{"formula": "YGa", "sg": "Cmcm", "xc": "r²SCAN", "maximum atomic magnetic moment μ_max [μB]": 0.10, "saturation magnetic polarisation Js [T]": 0.06, "magnitude of the spin polarization at the Fermi level [%]": 42, "lowest energy among non-FM spin configurations, referenced to FM [meV per magnetic atom]": 11}
{"formula": "MAB phase Mo2AlB2", "sg": "Cmmm", "xc": "r²SCAN", "V/N [Å^3/atom]": 11.1}
{"formula": "Fe2Co2NiAl5", "sg": "R-3m", "case": "(11-20) slab", "xc": "RPBE", "remark": "on (11−20), next to Al, Fe and Ni", "RPBE dissociative adsorption energy of N2 (adjacent fragments) [eV]": -0.16}
{"formula": "NaLa2Zr2Ta3S10", "sg": "Cm", "xc": "r²SCAN", "E_form [eV per atom]": -1.71}